DFT results

cubic MgLaNi4 (F-43m, cubic), -3% (001) biaxial strain by r2SCAN meta-GGA => calculated density 7.665 g cm⁻³, mean nearest-neighbour distance 2.539 angstrom, shortest bond length from Mg to its first coordination sphere 2.852 angstrom, maximum distance from Mg to its first-shell neighbors 3.040 angstrom, lattice strain Δd/d_0 of the (001) planes 3.593 %
orthorhombic Cs4AsI (Imma, orthorhombic) by r2SCAN meta-GGA => calculated density 3.461 g cm⁻³, mean nearest-neighbour distance 3.662 angstrom, lattice parameter a 12.69 angstrom, unit cell dimension b 17.68 angstrom, c lattice constant 12.55 angstrom
monoclinic LaYSi2O7 (C2/c, monoclinic), C2 ordering, 33% unlike pairs by HSE06 hybrid DFT => calculated density 4.318 g cm⁻³, mean nearest-neighbour distance 1.750 angstrom, lattice parameter a 10.58 angstrom, unit cell dimension b 9.315 angstrom, c lattice constant 7.055 angstrom, angle between the a and c axes of the conventional cell 118.8 deg
tetragonal Sc4IrCo3 (P4/mmm, tetragonal) by DFT (PBEsol) => calculated density 7.603 g cm⁻³, mean nearest-neighbour distance 2.682 angstrom, lattice parameter a 3.109 angstrom, c lattice constant 12.40 angstrom, Ir-site bond length averaged over the 8 nearest neighbours 2.737 angstrom
tetragonal Sr2Ti2P2OF2 (I4/mmm, tetragonal) by r2SCAN meta-GGA => calculated density 4.195 g cm⁻³, mean nearest-neighbour distance 2.343 angstrom, lattice parameter a 4.000 angstrom, c lattice constant 19.14 angstrom, P-site bond length averaged over the 4 nearest neighbours 2.623 angstrom
tetragonal UPdAs2 (P4/nmm, tetragonal) by DFT (PBEsol) => calculated density 11.32 g cm⁻³, mean nearest-neighbour distance 2.742 angstrom, lattice parameter a 3.941 angstrom, c lattice constant 9.336 angstrom, Pd-site bond length averaged over the 4 nearest neighbours 2.655 angstrom
trigonal Hf3Co3Cu4 (P3m1, trigonal) by DFT (PBEsol) => calculated density 11.33 g cm⁻³, mean nearest-neighbour distance 2.577 angstrom, lattice parameter a 2.755 angstrom, c lattice constant 21.56 angstrom, Hf-site bond length averaged over the 12 nearest neighbours 2.789 angstrom
hexagonal SrGa2As2 (P63/mmc, hexagonal) by r2SCAN meta-GGA => calculated density 5.121 g cm⁻³, mean nearest-neighbour distance 2.622 angstrom, lattice parameter a 4.049 angstrom, c lattice constant 17.22 angstrom, As-site bond length averaged over the 3 nearest neighbours 2.540 angstrom; vs lab value: SrGa2As2 (monoclinic, P2/m): density = 5.175 g/cm³ (200 K, X-ray density)
orthorhombic SnI3F (Pnma, orthorhombic), P = 4.5 GPa by r2SCAN+D3(BJ) => calculated density 5.767 g cm⁻³, mean nearest-neighbour distance 2.440 angstrom, average Sn-site bond length (first coordination sphere) 2.117 angstrom
L12 YPt3 (Pm-3m, cubic) by r2SCAN meta-GGA => calculated density 16.24 g cm⁻³, mean nearest-neighbour distance 2.899 angstrom, lattice parameter a 4.100 angstrom, Pt-site bond length averaged over the 12 nearest neighbours 2.899 angstrom; vs lab value: a = 4.075 Å (ordered Cu3Au type)
Co5Pt2Pd (R3m), spins alternating (11-20) planes by DFT (PBEsol) => calculated density 13.34 g cm⁻³, mean nearest-neighbour distance 2.439 angstrom
CdAt2 (P63mc) by r2SCAN+rVV10 => calculated density 7.583 g cm⁻³, mean nearest-neighbour distance 3.091 angstrom, lattice parameter a 4.361 angstrom, c lattice constant 14.16 angstrom, Cd-site bond length averaged over the 6 nearest neighbours 3.091 angstrom